orthorhombic V$_{2}$W$_{3}$Sn (space group No. 65) by PET-OMat-S (machine-learned potential) -> ΔH$_{f}$ 0.24 eV/atom
Y2Al3Si2 (space group C2/m) by PET-OMat-S (machine-learned potential) -> ΔH$_{f}$ -0.53 eV/atom
Mg4In4Ga (space group Cm) by DFT-r2SCAN -> ΔH$_{f}$ -0.07 eV/atom
Fe3Ni2 (space group P-3m1) by MACE-MPA-0 (machine-learned potential) -> ΔH$_{f}$ 0.31 eV/atom
tetragonal Mg$_{4}$Bi$_{2}$N (space group No. 139) by PBEsol+D3(BJ) (remark: doubtful: it includes the strain energy of another functional's geometry) -> ΔH$_{f}$ -0.49 eV/atom
rhombohedral IrTeBr (space group No. 160) by rVV10 -> ΔH$_{f}$ -0.33 eV/atom
Be2Cd2Se3Te (space group C2) by DFT-PBEsol -> ΔH$_{f}$ -0.57 eV/atom
rhombohedral KRhSe$_{2}$ (space group No. 166) by RPA@r2SCAN (remark: doubtful: it includes the strain energy of another functional's geometry) -> ΔH$_{f}$ -0.83 eV/atom
monoclinic Au$_{2}$AgCu$_{2}$Zn$_{2}$ (space group No. 12) by DFT (LDA) (remark: doubtful: it includes the strain energy of another functional's geometry) -> ΔH$_{f}$ -0.11 eV/atom
tetragonal Pb$_{4}$MnSe$_{4}$Te (space group No. 82) by DFT-PBEsol -> ΔH$_{f}$ -0.38 eV/atom
monoclinic Ti$_{2}$TaSiGe$_{5}$ (space group No. 5) by rev-vdW-DF2 (remark: doubtful: it includes the strain energy of another functional's geometry) -> ΔH$_{f}$ -0.33 eV/atom
trigonal ReTi₂Se₂Te₄ (space group P3m1) by r2SCAN+rVV10 -> ΔH$_{f}$ -0.57 eV/atom